{"formula": "Mo1 Re1 S4", "case": "two-dimensional (2D) nanosheet, +3% equibiaxial in-plane strain", "xc": "LDA", "mean nearest-neighbor separation [Å]": 2.369, "out-of-plane distance between the outermost atoms [Å]": 3.157, "min. Re–1NN distance [Å]": 2.353, "maximum distance from Re to its first-shell neighbors [Å]": 2.387}
{"formula": "1T-TaS₂", "case": "+1% strain along [1-100], no Poisson relaxation", "xc": "PBE+D3(BJ)", "mean nearest-neighbor separation [Å]": 2.467, "min. Ta–1NN distance [Å]": 2.467, "maximum distance from Ta to its first-shell neighbors [Å]": 2.472}
{"formula": "Al1 Zn1", "sg": "Fd-3m", "case": "same cell size and shape as LiAl", "xc": "r²SCAN", "mean nearest-neighbor separation [Å]": 2.740, "mean distance d_avg of the 8 nearest atoms from the Zn site [Å]": 2.740}
{"formula": "Sb2SeTe2", "case": "sheet, +1.5% uniaxial strain along a shortest lattice vector, other dimensions held", "xc": "r²SCAN", "mean nearest-neighbor separation [Å]": 2.954, "out-of-plane distance between the outermost atoms [Å]": 7.198, "min. Sb–1NN distance [Å]": 2.806, "maximum distance from Sb to its first-shell neighbors [Å]": 3.186}
{"formula": "Bi1 Se2", "sg": "C2/m", "case": "same cell size and shape as BiS₂", "xc": "r2SCAN+D3(BJ)", "mean nearest-neighbor separation [Å]": 2.625, "mean radius of the first coordination shell around the selenium site [Å]": 2.700}
{"formula": "N8 Si6 Sr1", "sg": "Imm2", "case": "strained +3% in shear between [001] and [100]", "xc": "PBEsol", "mean nearest-neighbor separation [Å]": 1.776, "min. N–1NN distance [Å]": 1.679, "maximum distance from N to its first-shell neighbors [Å]": 1.774}
{"formula": "V2W3C2N3", "sg": "Pm", "case": "on the lattice of Nb2W3C2N3", "xc": "LDA", "mean nearest-neighbor separation [Å]": 2.176, "mean distance d_avg of the 6 nearest atoms from the V site [Å]": 2.173}
{"formula": "B2 C2 Ge3 Hg3", "sg": "P-6m2", "case": "same cell size and shape as Zn₃B₂Ge₃C₂", "xc": "PBEsol", "mean nearest-neighbor separation [Å]": 2.057, "mean radius of the first coordination shell around the mercury site [Å]": 2.252}